First-principles data

[r2SCAN] AlLa (Pbcm): mean Bader basin volume V_Bader of La = 26.1 Å^3, mean Bader basin volume V_Bader of Al = 27.3 Å^3
[r2SCAN] CsCl-type RhIn (Pm-3m): mean Bader basin volume V_Bader of Rh = 18.0 Å^3, mean Bader basin volume V_Bader of In = 14.9 Å^3
[r2SCAN] Al₇Ag₄Ca₃ (C2/m): mean Bader basin volume V_Bader of Ca = 14.0 Å^3, mean Bader basin volume V_Bader of Ag = 29.5 Å^3, mean Bader basin volume V_Bader of Al = 17.1 Å^3
[r2SCAN] Ga₂Au₅Ge₂ (C2/m): mean Bader basin volume V_Bader of Au = 22.6 Å^3, mean Bader basin volume V_Bader of Ga = 14.3 Å^3, mean Bader basin volume V_Bader of Ge = 17.7 Å^3
[r2SCAN] BaCaC₂O₆ (P2₁/m): mean Bader basin volume V_Bader of Ba = 23.9 Å^3, mean Bader basin volume V_Bader of Ca = 11.7 Å^3, mean Bader basin volume V_Bader of C = 3.2 Å^3, mean Bader basin volume V_Bader of O = 15.2 Å^3
[r²SCAN+rVV10] InNaRb₂As₂ (Ibam): mean Bader basin volume V_Bader of Rb = 31.2 Å^3, mean Bader basin volume V_Bader of Na = 10.1 Å^3, mean Bader basin volume V_Bader of In = 22.3 Å^3, mean Bader basin volume V_Bader of As = 44.4 Å^3
[r2SCAN] PrCd3P3 (P63/mmc): mean Bader basin volume V_Bader of Pr = 20.5 Å^3, mean Bader basin volume V_Bader of Cd = 21.6 Å^3, mean Bader basin volume V_Bader of P = 28.0 Å^3
[r²SCAN+rVV10] NaK₅Br₆ (C2/m): mean Bader basin volume V_Bader of K = 21.6 Å^3, mean Bader basin volume V_Bader of Na = 10.5 Å^3, mean Bader basin volume V_Bader of Br = 46.9 Å^3
[r2SCAN] GaFeNi₂ (Fm3̄m): mean Bader basin volume V_Bader of Ni = 12.0 Å^3, mean Bader basin volume V_Bader of Fe = 10.6 Å^3, mean Bader basin volume V_Bader of Ga = 11.9 Å^3
[r2SCAN] BaSrCu2As2 (P-3m1): mean Bader basin volume V_Bader of Ba = 26.6 Å^3, mean Bader basin volume V_Bader of Sr = 18.8 Å^3, mean Bader basin volume V_Bader of Cu = 18.3 Å^3, mean Bader basin volume V_Bader of As = 30.0 Å^3
[r2SCAN] Dy (R3̄m): mean Bader basin volume V_Bader of Dy = 31.9 Å^3
[r2SCAN] TlLa₂Ge₂ (P4/mbm): mean Bader basin volume V_Bader of La = 24.2 Å^3, mean Bader basin volume V_Bader of Tl = 32.8 Å^3, mean Bader basin volume V_Bader of Ge = 27.3 Å^3
[r2SCAN] Pt3Al (P4/mbm): mean Bader basin volume V_Bader of Pt = 18.1 Å^3, mean Bader basin volume V_Bader of Al = 4.8 Å^3
[r2SCAN] Sc₄InC₂Bi (P6̄m2): mean Bader basin volume V_Bader of Sc = 11.1 Å^3, mean Bader basin volume V_Bader of In = 34.3 Å^3, mean Bader basin volume V_Bader of C = 18.6 Å^3, mean Bader basin volume V_Bader of Bi = 33.5 Å^3
[r²SCAN+rVV10] C₁₇H₁₆O (P2₁): mean Bader basin volume V_Bader of C = 10.1 Å^3, mean Bader basin volume V_Bader of H = 6.4 Å^3, mean Bader basin volume V_Bader of O = 14.0 Å^3
[r²SCAN+rVV10] Tl2AgBaBr5 (Cmc21): mean Bader basin volume V_Bader of Tl = 30.8 Å^3, mean Bader basin volume V_Bader of Ag = 22.2 Å^3, mean Bader basin volume V_Bader of Ba = 26.7 Å^3, mean Bader basin volume V_Bader of Br = 35.3 Å^3
[r2SCAN] Fe₂YAs₂ (I4/mmm): mean Bader basin volume V_Bader of Y = 15.9 Å^3, mean Bader basin volume V_Bader of Fe = 12.6 Å^3, mean Bader basin volume V_Bader of As = 23.4 Å^3
[r2SCAN] Zn3GaAl (C2/m): mean Bader basin volume V_Bader of Zn = 16.6 Å^3, mean Bader basin volume V_Bader of Ga = 18.2 Å^3, mean Bader basin volume V_Bader of Al = 14.4 Å^3
[r²SCAN+rVV10] Fe₆Ba₇S₁₄ (C2/c): mean Bader basin volume V_Bader of Ba = 26.9 Å^3, mean Bader basin volume V_Bader of Fe = 12.1 Å^3, mean Bader basin volume V_Bader of S = 30.2 Å^3
[r2SCAN] AgPd₂Si₄ (R3̄m): mean Bader basin volume V_Bader of Pd = 18.5 Å^3, mean Bader basin volume V_Bader of Ag = 19.6 Å^3, mean Bader basin volume V_Bader of Si = 15.0 Å^3
[r²SCAN+U+rVV10] CoYCsCl₆ (C2): mean Bader basin volume V_Bader of Cs = 38.9 Å^3, mean Bader basin volume V_Bader of Y = 13.9 Å^3, mean Bader basin volume V_Bader of Co = 10.7 Å^3, mean Bader basin volume V_Bader of Cl = 32.8 Å^3
[r²SCAN+rVV10] NaCl-type AmSb: mean Bader basin volume V_Bader of Am = 23.9 Å^3, mean Bader basin volume V_Bader of Sb = 39.8 Å^3
[r2SCAN] Sc4Fe3Ga16 (P4/mmm): mean Bader basin volume V_Bader of Sc = 11.6 Å^3, mean Bader basin volume V_Bader of Fe = 13.6 Å^3, mean Bader basin volume V_Bader of Ga = 18.0 Å^3
[r2SCAN] ZnNbTi₂ (P4/mmm): mean Bader basin volume V_Bader of Ti = 12.8 Å^3, mean Bader basin volume V_Bader of Nb = 21.9 Å^3, mean Bader basin volume V_Bader of Zn = 19.6 Å^3